Calculated properties

According to r2SCAN+rVV10//rev-vdW-DF2, the reaction Al(C2H5)2(dmap)* → Al(C2H5)(dmap)* + C2H5* on Al-terminated θ-CuAl2(001) (dmap: 1-dimethylamino-2-propoxide) (remark: the same calculation in rev-vdW-DF2 missed its lab check; the barrier may be far too high, as the path may not begin at the reactant's lowest pose) has an activation barrier from the adsorbed reactant of 1.10 eV and an energy of the transition state relative to the gas-phase reactant of -0.83 eV. At the unimolecular rate theory on r2SCAN-D4//PBE0-D3(BJ) level, gaseous CH2NH (10 Pa diluted in 100 Pa N2) (remark: the same calculation in ωB97M-V missed its lab check on main-group rates) shows a log10 of an upper bound on the total one-step unimolecular decomposition rate in s⁻¹ (100 °C) of -35.5, a log10 of an upper bound on the total one-step unimolecular decomposition rate in s⁻¹ (200 °C) of -25.4, a log10 of an upper bound on the total one-step unimolecular decomposition rate in s⁻¹ (300 °C) of -18.8 and a log10 of an upper bound on the total one-step unimolecular decomposition rate in s⁻¹ (400 °C) of -14.2. According to ωB97X-D3(BJ), gaseous Ir(C2H4)2Cl has a dipole moment of 3.87 D. According to optB88-vdW//rev-vdW-DF2, the reaction C2H5* → C2H4* + H* on Ni(111) (remark: the same calculation in rev-vdW-DF2 missed its lab check) has an activation barrier from the adsorbed reactant of 0.31 eV. According to rev-vdW-DF2, Si2H6 on Mo(321) (remark: some starts fell apart, so it may be short-lived) has a zero-point energy change on adsorption of -0.08 eV, a net Bader charge on the adsorbate of -0.74 e, a work function change on adsorption (one adsorbate per 1.11 nm²) of -0.11 eV and a highest harmonic wavenumber of the adsorbate of 2125 cm-1. According to ωB97M-V//ωB97X-D3(BJ), the pre-reactive complex in the gas-phase reaction of MoOCl4 with Si(OCH3)(OSiH3)3 to form MoO(OSi(OSiH3)3)Cl3 and CH3Cl (singlet; second reactant: a molecular model of a methoxy group; surface modeled: silica) (remark: not checked against measurements) has an enthalpy at 298 K relative to the separated reactants of -64.0 kJ/mol. According to PBE0-D3(BJ) on r2SCAN+rVV10 geometries, the reaction Si-O + H2 → Si-H + H-O of one molecule with one Si-O bond in Si36O75H6 model of amorphous SiO2 with a 1:6 OH-to-Si ratio (on average for 3 bonds taken as representative) (remark: barely checked against measurements; the glass is a bond-switching model; probably about 0.2 eV too low, to judge by coupled cluster on molecules) has a transition-state energy (relative to the free gas and the empty glass) of 2.58 eV and an activation barrier (from the molecule's lowest state beside the bond) of 2.37 eV. According to r2SCAN on r2SCAN+rVV10 geometries, a surface O atom (bonded to H and 2 Zn; accepting an H bond from O; 0.1 Å above the adsorbate-free surface's top heavy atom) beside reacted EtOH (split into C2H5O (on Zn) and H (on O)) on hydroxylated w-ZnO(0001) with a bridging OH coverage of 5.6 nm⁻² (coverage 0.92 × 10¹⁴ cm⁻²) (remark: the slab has an unscreened polarization field; other products may be lower) has a Bader charge of O (ground state) of -1.28 e and a Bader charge of O (with the core hole, counting its charge) of -0.82 e. At the PBEsol at r2SCAN's lattice level, B on Si's site next to C on Si's site in α-quartz SiO2 (space group P3221) (charge 0, C1 symmetry, local vibrational mode: the 2nd highest of 6) (remark: its lab check passed, but had no case like this) shows a harmonic wavenumber of 1351 cm-1. At the DFT-r2SCAN level, a Zn atom (bonded to 4 O and 1 H; to 3 O without the defect; 1.76 Å from the defect) at an O vacancy holding one H (charge +1; as H on metal; the missing O was bonded to 1 Ga and 2 Zn; nearest metals Zn at 2.1 Å, Ga at 2.2 Å, Zn at 2.5 Å, Zn at 3.3 Å and Ga at 3.8 Å) in amorphous InGaZnO4 of low density (5.53 g/cm³) (remark: not checked against measurements; a learned potential made the glass; includes a lasting rearrangement of the glass; without the cell's charged background, about 0.2 eV higher per unit of positive charge; with the core hole its sign may differ) shows an initial-state Zn 1s binding-energy shift (relative to its element's mean in the defect-free film) of 0.35 eV and an initial-state Zn 1s binding-energy shift (relative to the same atom without the defect) of 0.28 eV. According to rev-vdW-DF2, SiSiSi on Rh(111) (remark: an adsorbate's atoms are at most weakly bonded to each other) has a net Bader charge on the adsorbate of 2.10 e, a work function change on adsorption (one adsorbate per 1.01 nm²) of -0.22 eV and a highest harmonic wavenumber of the adsorbate of 320 cm-1. According to PBEsol ΔSCF on r2SCAN+rVV10 geometries, a surface Hf atom (bonded to 7 O, and to F of the adsorbate; 1.9 Å below the adsorbate-free surface's top heavy atom) beside intact adsorbed MoF6 on monoclinic HfO2(-111) hydroxylated to 2.3 bridged and 2.3 terminal OH groups/nm² (coverage 0.76 × 10¹⁴ cm⁻²) (remark: its lab check passed, but had no case like this; partly dissociated, with a bond stretched by over 18%; less sure for a transition metal in a compound) has a core-level Hf 4f7/2 binding-energy shift (relative to the substrate's own line) of 0.38 eV. At the DFT-r2SCAN level, a Ga atom (bonded to 4 O; 2.88 Å from the defect) at interstitial H (charge -1; as a hydroxyl; nearest metals In at 2.4 Å, In at 2.5 Å, Ga at 2.9 Å, Ga at 2.9 Å and In at 3.1 Å) in amorphous indium gallium zinc oxide with an atomic ratio of In:Ga:Zn = 4:2:3 (remark: not checked against measurements; a learned potential made the glass; it may ionize in a larger cell; metals trap two of the electrons, and in HSE06 such forms are almost never as stable as charge +1; includes a lasting rearrangement of the glass; without the cell's charged background, about 0.2 eV higher per unit of positive charge; with the core hole its sign may differ) shows an initial-state Ga 1s binding-energy shift (relative to its element's mean in the defect-free film) of -0.12 eV and an initial-state Ga 1s binding-energy shift (relative to the same atom without the defect) of -0.02 eV. At the RPBE//rev-vdW-DF2 level, an adlayer of atomic Cl on Al/Ir-terminated IrAl(110) (1.02 nm² cell) (remark: not checked against measurements; lies above a mixture of thinner and denser layers in rev-vdW-DF2) shows a mean formation energy per adsorbate (10.8 per nm², against Cl2(g)) of -0.96 eV. According to RPBE//rev-vdW-DF2, the reaction Cu(cyclo[CCHCHCHCH])(P(CH3)3)* → Cu(P(CH3)3)* + cyclo[CCHCHCHCH]* on Cu(111) (remark: this method puts whole depositions too far uphill) has a reaction energy (each species adsorbed separately) of 0.63 eV. At the DFT-HSE06 level, a Hf atom (bonded to 5 O at 1.94 to 2.22 Å; 6.9 Å into the amorphous HfSiO4 from the interface) in a stack of HfSiO4/Si(001) stack (remark: one small model of the interface) shows an intrinsic-atomic-orbital (IAO) charge of Hf (ground state) of 1.67 e. According to rev-vdW-DF2, the ligand dissociation step AlH(Me-amd)(ad) → AlH(ad) + Me-amd(ad) on the Al/Co-terminated (110) face of CoAl (Me-amd: N,N'-dimethylacetamidinate) (remark: this method missed its lab check) has an activation barrier from the adsorbed reactant of 1.23 eV. At the ωB97M-V//ωB97X-D3(BJ) level, the gas-phase dissociative electron attachment e⁻ + dmbd → CH3C(CH2)CCH2⁻ + CH3 (parent molecule: 2,3-dimethyl-1,3-butadiene) (remark: not checked against measurements) shows a thermochemical threshold energy at 0 K of 3.06 eV. According to HSE06 + Boltzmann transport with a constant mean free path, cubic ordered Mg0.5Zn0.5Ag (space group Fm-3m) (r2SCAN lattice parameters and atomic positions) (remark: the same calculation in r2SCAN missed its lab check) has an ordinary weak-field Hall coefficient at 295 K (negative if electron-like) of 0.556 ×10⁻¹⁰ m³/C. At the DD-PBE0 level, O at an interstitial site in amorphous In-Ga-Zn oxide (In:Ga:Zn = 1:1:4 at. ratio) (at a site where it rests at charge 0 as a peroxide ion, with O bonded to Zn at 2.09 Å, Zn at 2.48 Å, In at 2.58 Å, and O bonded to Zn at 2.07 Å, In at 2.20 Å, In at 2.23 Å, Fermi level at the conduction band minimum, against ½O2) (remark: a learned potential made the glass; not checked against measurements, and a related check on crystals missed; a single hole may be bound too weakly; one site in one model) shows a formation energy (charge -1) of -0.02 eV. According to DFT-r2SCAN, the fcc Ir Σ9[1-10](11 11 -1)/(-1-11) ATGB has a shortest Ir-Ir distance of 2.38 Å. According to DFT-HSE06, an As dangling bond (backed by one Al, one Ga and one In) near the interface of Al2O3 on As-terminated In0.5Ga0.5As(001) (interface 2: In0.5Ga0.5As(001)/Al2O3, lower In0.5Ga0.5As face, As termination, 0.8 Å into In0.5Ga0.5As) (remark: one site in one model; a metastable level; the carrier is trapped on other atoms nearby; this method failed its lab check on Si and SiC) has a transition level above valence band of In0.5Ga0.5As (0/-1) of 0.28 eV, a transition level below conduction band of In0.5Ga0.5As (0/-1) of 0.24 eV, a transition level above valence band of amorphous Al2O3 (0/-1) of 3.86 eV and a transition level below conduction band of amorphous Al2O3 (0/-1) of 1.58 eV. According to B3LYP-D4/C-PCM with 12 explicit outer waters, [TiO(C2H5NO2)(H2O)4]²⁺ in aqueous solution (octahedral, singlet, ligand bound by 1 carboxyl O, protonated at amine N; ligand, in any protonation state: glycinate) has a mean bond length from Ti to the ligand's carboxyl O of 1.969 Å, a mean bond length from Ti to oxo of 1.637 Å, a mean bond length from Ti to water of 2.192 Å, a number of hydrogen bonds donated to the outer waters of 9 and a number of hydrogen bonds accepted from the outer waters of 3. According to DFT (LDA), polar Pca2₁ ZrO2 containing Sr on 3.12% of cation sites together with compensating O-site vacancies on 1.56% of O sites ((001) film, εxx = εyy = -3%, single SQS cell (Zr31SrO63), lowest unconstrained switching pathway found, 32 f.u. switched) (remark: not checked against measurements; the path passes a structure below both polar states) has a switching barrier of 23.1 meV per formula unit. According to r2SCAN-D4//ωB97X-D3(BJ), the gas-phase protolysis CoCp2 + CH3OH → Co(CH3O)Cp + CpH (remark: the same calculation in ωB97M-V missed its lab check on transition metals' reaction enthalpies) has a reaction enthalpy at 298 K of 125.8 kJ/mol. At the ωB97M-V//ωB97X-D3(BJ) level, formation of the F⁺ fragment ion from gaseous OsO2F⁺ by neutral loss of OsO2 (remark: not checked against measurements) shows a dissociation energy at 0 K of 12.13 eV. At the transition-state theory on rev-vdW-DF2//r2SCAN+rVV10 level, (benzene)(1,3-cyclohexadiene)ruthenium adsorbed on a full inhibitor layer of bis(dimethylamino)dimethylsilane (bound by SiMe2(NMe2)2 → SiC4H12N* + C2H6N*; 1.1 per nm²), less one molecule per cell, on bare TiN(100) (1.78 nm² cell) (remark: not checked against measurements; with estimated vibrations) shows a Arrhenius activation energy of molecular desorption (250 °C) of 0.68 eV, a log10 of the rate constant of molecular desorption in s⁻¹ (150 °C) of 9.8, a log10 of the rate constant of molecular desorption in s⁻¹ (250 °C) of 11.4 and a log10 of the rate constant of molecular desorption in s⁻¹ (350 °C) of 12.4. According to ωB97M-V//ωB97X-D3(BJ), dissociative electron attachment to gas-phase SiHFCl yielding Cl⁻ and SiHF (remark: not checked against measurements) has a thermochemical threshold energy at 0 K of -0.32 eV. According to DFT-HSE06, tetragonal Nb5Sb4 (space group I4/m) (r2SCAN lattice parameters and atomic positions) has a product ρλ of resistivity and mean free path (constant mean free path, along a) of 29.2 ×10⁻¹⁶ Ω m², a product ρλ of resistivity and mean free path (constant mean free path, along c) of 20.7 ×10⁻¹⁶ Ω m² and a product ρλ of resistivity and mean free path (constant mean free path, from the conductivity's mean over directions) of 25.7 ×10⁻¹⁶ Ω m². At the DFT-HSE06 level, the Si_i defect in zinc-blende GaAs (charge state +2) (remark: from a small supercell, whose images affect the defect strongly) shows a distance from Si to As (the 4 nearest As) of 2.50 Å, a stretching force constant between Si and As (the 4 nearest As) of 3.3 eV/Å², a distance from Si to Ga (the 6 nearest Ga) of 2.96 Å and a stretching force constant between Si and Ga (the 6 nearest Ga) of 2.2 eV/Å². According to harmonic transition-state theory on optB88-vdW//rev-vdW-DF2, AlH3F(ads) → AlH2F(ads) + H(ads) on Al-terminated Al3Ta(110) (remark: the same calculation in rev-vdW-DF2 missed its lab check on barriers; only an estimate, as no saddle converged) has a log10 of the forward rate constant in s⁻¹ (200 °C) of 12.9, a log10 of the forward rate constant in s⁻¹ (300 °C) of 13.1, a log10 of the forward rate constant in s⁻¹ (400 °C) of 13.1 and a log10 of the backward rate constant in s⁻¹ (300 °C, per site at unit coverages) of 13.0. At the r2SCAN + Landauer transport level, Ni substituting for Al at the Σ9 (221)[1-10] symmetric tilt grain boundary in CsCl-type NiAl (1.35 solute atoms per nm²) (remark: this method missed its lab check on pure metals' clean boundaries; a lower structure may exist; may not be converged) shows a specific resistance added to the clean boundary's of 0.060 fΩ m², a specific resistance of 1.18 fΩ m², a mean electron reflection probability of 55.6 % and a Landauer conductance per area of 0.4712 ×10¹⁵ S/m².